{"compound": "CaPuF6", "space_group": "R-3m", "method": "r²SCAN+U", "distance between the nearest plutonium and fluorine atoms [Å]": 2.16, "distance between the nearest calcium and fluorine atoms [Å]": 2.25}
{"compound": "Al3 Pt1 Ru2", "space_group": "Cmmm, orthorhombic", "method": "r2SCAN", "distance between the nearest ruthenium and aluminum atoms [Å]": 2.56, "distance between the nearest platinum and aluminum atoms [Å]": 2.59}
{"compound": "Ni1 Pt1", "space_group": "Cm, monoclinic", "method": "r2SCAN", "distance between the nearest nickel and platinum atoms [Å]": 2.54, "nearest-neighbour Ni–Ni distance [Å]": 2.58}
{"compound": "Si2 U1", "space_group": "I41/amd, tetragonal", "method": "r2SCAN", "ω_p [eV]": 2.24, "Fermi velocity v_F (rms) [×10⁵ m/s]": 2.34, "λ × ρ_0 [×10⁻¹⁶ Ω m²]": 25.3, "minimum unscreened plasma frequency [eV]": 2.05, "largest principal plasma frequency [eV]": 2.57, "ρλ product along the best axis [×10⁻¹⁶ Ω m²]": 20.4}